DFT results

r2SCAN+U+rVV10 predicts that the (11$\bar{1}$) surface plane of Fe$_2$O(NO$_3$)$_4$ (C2/c) has an ionization potential of 8.07 eV.
r2SCAN+rVV10 gives the (0001) surface of CdZr3Se3S4 (R-3) an ionization potential of 6.60 eV.
r²SCAN predicts that the (310) surface of NaSr4O4F (I4/m) has an ionization potential of 3.66 eV.
r2SCAN+rVV10 predicts that the (010) surface plane of CuInZrS$_3$ (Cmcm) has an ionization potential of 4.75 eV.
r²SCAN gives the (111) surface plane of Sr$_2$Ge (Fm$\bar{3}$m) an ionization potential of 2.45 eV.
r²SCAN predicts that the (100) surface plane of Ba$_3$Sc$_2$Te$_2$O$_{12}$ (P4$_2$/mcm) has an ionization potential of 5.55 eV.
r²SCAN gives the (001) surface plane of Li$_8$Hf$_7$N$_{12}$ (C2/m) an ionization potential of 2.22 eV.
r²SCAN predicts that the (100) surface plane of B$_2$AsP (I$\bar{4}$2d) has an ionization potential of 5.26 eV.